Computed values

According to r2SCAN+rVV10, RaSbO$_{3}$ [Fm$\bar{3}$m] has a density of 8.44 g cm⁻³, an energy above the lowest-energy combination of other phases of 30 meV/atom and a cohesive energy (E$_{coh}$) of 4.82 eV per atom.
At the r2SCAN level, Na$_{2}$LiP [F$\bar{4}$3m] shows a density of 1.94 g cm⁻³ and a cohesive energy (E$_{coh}$) of 2.28 eV per atom.
At the rev-vdW-DF2 level, PbTeI$_{6}$ [P312] shows a density of 5.28 g cm⁻³ and an energy above the lowest-energy combination of other phases of 15 meV/atom.
At the r2SCAN level, L21 AgAuZn$_{2}$ shows a density of 11.66 g cm⁻³, an energy above the lowest-energy combination of other phases of -10 meV/atom, a cohesive energy (E$_{coh}$) of 2.47 eV per atom and a DOS at the Fermi level of 0.23 per eV per atom.
According to r2SCAN, Tl$_{3}$NbO$_{4}$ [Imm2] has a density of 7.46 g cm⁻³, an energy above the lowest-energy combination of other phases of 12 meV/atom and a cohesive energy (E$_{coh}$) of 4.72 eV per atom.
At the r2SCAN+rVV10 level, Sc$_{2}$OCl$_{2}$ [R$\bar{3}$m] shows a density of 3.09 g cm⁻³, an energy above the lowest-energy combination of other phases of 1 meV/atom, a cohesive energy (E$_{coh}$) of 5.48 eV per atom and a DOS at the Fermi level of 0.28 per eV per atom.
At the r2SCAN+rVV10 level, K$_{3}$RhH$_{4}$F$_{10}$ [P$\bar{1}$] shows a density of 2.94 g cm⁻³, an energy above the lowest-energy combination of other phases of 19 meV/atom and a cohesive energy (E$_{coh}$) of 3.73 eV per atom.
At the r2SCAN level, Ti3Mn3BP2 [P-62m] shows a density of 5.79 g cm⁻³, a cohesive energy (E$_{coh}$) of 4.97 eV per atom and a DOS at the Fermi level of 0.486 per eV per atom.
At the r2SCAN level, ThPaW2B4 [Pmn21] shows a density of 13.23 g cm⁻³, an energy above the lowest-energy combination of other phases of 122 meV/atom, a cohesive energy (E$_{coh}$) of 6.97 eV per atom and a DOS at the Fermi level of 0.75 per eV per atom.
According to PBEsol, TaSb [P-6m2] has a density of 12.26 g cm⁻³ and a DOS at the Fermi level of 0.14 per eV per atom.
At the vdW-DF-cx level, CsHI$_{2}$Cl$_{2}$ [C2/m] shows a density of 3.79 g cm⁻³ and an energy above the lowest-energy combination of other phases of 42 meV/atom.
According to r2SCAN, MgInCl$_{3}$ [R3m] has a density of 3.29 g cm⁻³ and a cohesive energy (E$_{coh}$) of 3.27 eV per atom.
According to r2SCAN+rVV10, BaMgSbF [P4/nmm] has a density of 4.90 g cm⁻³, an energy above the lowest-energy combination of other phases of -34 meV/atom and a cohesive energy (E$_{coh}$) of 4.15 eV per atom.
At the r2SCAN level, La$_{3}$Th [R$\bar{3}$m] shows a density of 7.62 g cm⁻³ and a cohesive energy (E$_{coh}$) of 4.41 eV per atom.
According to vdW-DF3-opt2, Cs$_{2}$Ag$_{6}$Cl [P$\bar{3}$] (spin polarisation off) has a density of 5.87 g cm⁻³ and a DOS at the Fermi level of 0.271 per eV per atom.
At the r2SCAN level, LaRh [Cmcm] shows a density of 8.51 g cm⁻³, an energy above the lowest-energy combination of other phases of 44 meV/atom, a cohesive energy (E$_{coh}$) of 5.45 eV per atom and a DOS at the Fermi level of 0.33 per eV per atom.